Calculated properties

Crystal, Case, Method, Remark, Result
Si_3≡Si• near SiO2 on Si0.75Ge0.25(001) strained to the Si lattice, "0.8 Å into the Si0.75Ge0.25 from interface 2, total charge 0, reaction: Si• + H2O → Si-OH + H", HISS, "one path at one site in one model; the bonds that change differ from those named; the released atom ends up bonded, not free; the reactants have a lower arrangement; not checked against measurements", "E_a (forward) 1.05 eV; reaction energy, ΔE -0.05 eV"
a regular In-O bond near the interface of amorphous SiO2 on amorphous InGaZnO4, "1.8 Å into the amorphous InGaZnO4 from interface 1, total charge 0, reaction: In-O + H2 → In-H + H-O", HISS, one path at one site in one model; not checked against measurements, "E_a (forward) 0.38 eV; barrier height for the reverse reaction 0.17 eV; reaction energy, ΔE 0.21 eV"
Si dangling bond with two Si and one O back bonds near the Si(001)/SiO2 interface, "1.2 Å into the Si from interface 1, total charge 0, reaction: Si-H + HF → Si-F + H2", r2SCAN, one path at one site in one model; the reactants have a lower arrangement; not checked against measurements, "E_a (forward) 1.02 eV; reaction energy, ΔE -1.33 eV"
an O vacancy near the interface of SiO2 on the polar faces of 4H-SiC, "3.5 Å into the amorphous SiO2 from interface 1, the Si face, (0001), of 4H-SiC against SiO2, total charge 0, reaction: Si-Si + H2 → Si-H + H-Si", r2SCAN, one path at one site in one model; not checked against measurements, "E_a (forward) 1.69 eV; barrier height for the reverse reaction 2.98 eV; reaction energy, ΔE -1.29 eV"
oxygen vacancy near the a-HfO2/a-In2O3 interface, "6.5 Å into the amorphous In2O3 from interface 1, total charge +1, reaction: H in the O vacancy → the vacancy + H on a nearby anion", r2SCAN, one path at one site in one model; not checked against measurements, "E_a (forward) 1.69 eV; barrier height for the reverse reaction 1.30 eV; reaction energy, ΔE 0.39 eV"
O vacancy in the near-interface region of crystalline monoclinic HfO2(001) on amorphous SiO2, "2.5 Å into the monoclinic HfO2 from interface 1, total charge +1, reaction: H in the O vacancy → the vacancy + H on a nearby anion", r2SCAN, one path at one site in one model; not checked against measurements, "E_a (forward) 3.11 eV; barrier height for the reverse reaction 0.80 eV; reaction energy, ΔE 2.31 eV"
Si_2O≡Si dangling bond near the interface in Si(001)/SiO2/HfO2, "0.6 Å into the Si from interface 1, the upper (001) face of Si against SiO2, total charge 0, reaction: Si-H → bare Si + H in a nearby bond", RPBE, one path at one site in one model; the same calculation in HSE06 missed its lab check, E_a (forward) 2.85 eV